| compound | symmetry | theory | ΔH$_{mix}$ relative to MgCdS$_2$ (Cm) and MgCdTe$_2$ (Cm) [meV per atom] |
|---|---|---|---|
| ordered Mg$_{0.5}$Cd$_{0.5}$Te$_{0.5}$S$_{0.5}$ | Cm | LDA | 9.183 |